First-principles data

formula, symmetry, case, method, remark, result
Ba2SeO5, Pnma, (001) surface, "HSE06, as a correction to r2SCAN", the crystal distorts in a learned potential, ionisation energy (IE) of the most stable crystal face calculated with HSE06 6.59 eV; HSE06 electron affinity 1.96 eV
Ta3NbC4, P-6m2, (20-23) surface, DFT-r2SCAN, -, γ_surf 2.64 J/m^2
RbSnTe3, #2, -, DFT-HSE06, -, calculated smallest direct gap 1.38 eV
Ru5ZnSn4, #123, -, DFT-r2SCAN, -, shear modulus 79 GPa; tensile modulus 208 GPa
ZrCd7Sn8Sb8As8, P1, -, r2SCAN+rVV10, -, ΔHf -0.09 eV atom⁻¹
LaPO4, P21/c, (001) surface, DFT-r2SCAN, -, γ_surf 0.71 J/m^2
Nb2PtTe6, #162, -, vdW-DF-cx, -, ΔHf -0.25 eV atom⁻¹
Ti3Si, #194, V_Si^0 center, r2SCAN with the RPA's correction, -, energy to create a vacancy of the most electronegative constituent (RPA-corrected) 3.94 eV
SrWO4, P21/c, -, DFT-r2SCAN, -, net magnetization 0.00 μB/atom
Hg24Cd7CrSe32, #8, -, r2SCAN+rVV10, the magnetic order is undecided, maximum magnetic moment on an individual atom 3.34 μ_B; magnetization 0.00 T; absolute spin polarisation at the Fermi level 0.00 %; energy gain of the FM state over the most stable alternative spin configuration -1 meV per magnetic atom
ζ-Cu10Sn3, #176, -, DFT-PBEsol, -, ΔHf -0.01 eV atom⁻¹
Ag16Ta15ReO48, #148, -, DFT-r2SCAN, -, net magnetization 0.00 μB/atom
BaTe2, #140, -, r2SCAN+rVV10, -, net magnetization 0.00 μB/atom
Dy5Si2BO13, #11, -, DFT-r2SCAN, -, atomic volume 11.7 A^3/atom
HoSbTe3, R3m, -, r2SCAN+rVV10, -, bulk elastic modulus 32 GPa
olivine-type Mg2GeS4, -, Zn_Ge center, "the study of a defect (r2SCAN, against HSE06's band edges, with one trapped carrier's self-interaction removed)", -, "defect formation enthalpy at mid-gap EF under the growth conditions most favourable to the defect 1.54 eV; ΔHf of the defect at EF = E_VBM + Eg/2 on its energetically preferred site, in its most favorable growth limit 1.54 eV"
Mg2TeI2, #166, (0001)-oriented surface, "HSE06, as a correction to r2SCAN+rVV10", -, "HSE06 ionisation potential (IP) 5.86 eV; EA (HSE06, most stable surface) 3.51 eV"
MgZrZn2, #123, (100)-oriented surface, DFT-r2SCAN, "on the ZrZn side of (100), next to Zr", kinetic barrier to dissociation of surface-bound H2 with the r2SCAN meta-GGA 0.14 eV; transition-state (TS) energy for H2 splitting at the r2SCAN level -0.27 eV
Ag4Ga3Ru(SO4)8, C2/m, -, r2SCANh, the magnetic order is undecided, maximum magnetic moment on an individual atom 0.65 μ_B; magnetization 0.02 T
MgNi2Sb, #194, "(10-11)-oriented surface, spin-paired calculation", DFT-r2SCAN, -, vacuum work function 3.98 eV
Bi2Si3O9, #176, -, DFT-r2SCAN, -, electron self-trapping energy 0.46 eV; electron polaron level below the CBM 1.81 eV
BaNi2Ge, Pmmn, -, DFT-r2SCAN, -, shear modulus 25 GPa; tensile modulus 66 GPa
layered perovskite Rb2MgF4, -, -, r2SCAN+rVV10, -, net magnetization 0.00 μB/atom
IrAl15Bi8As8, C2, -, DFT-HSE06, -, calculated band-gap energy 0.40 eV
LaCu4Zn2, Pnma, -, r2SCAN+rVV10, -, net magnetization 0.00 μB/atom
LiTi4O8, Cm, -, DFT-r2SCAN, -, shear modulus 67 GPa; tensile modulus 180 GPa
Rb2PbO2, #2, -, r2SCAN+rVV10, -, ΔHf -1.41 eV atom⁻¹
Ni5Ge3, #15, temperature: 1600, "PET-MAD, by classical dynamics at 300 K", -, αL(300 K) from MD with a universal MLIP 16.8 ×10⁻⁶ K⁻¹
niningerite (MgS), -, C_S center, "r2SCAN, against HSE06's band edges", -, "defect donor level below the conduction band edge 2.44 eV; acceptor transition level relative to the valence band maximum 1.61 eV; deepest defect energy level (above the VBM or below the CBM, whichever is closer) 1.82 eV"
Sc2PdGe, #11, -, DFT-r2SCAN, -, bulk elastic modulus 102 GPa
Gd2Pt2Cd, #127, -, DFT-r2SCAN, -, density 12.12 g/cc; decomposition energy ΔEd (compound minus competing phases) 6 meV atom⁻¹; energy of cohesion 5.15 eV atom⁻¹; DOS(EF) 0.67 per eV per atom
LiScBr4, #13, -, r2SCAN+rVV10, -, shear modulus 11 GPa; tensile modulus 27 GPa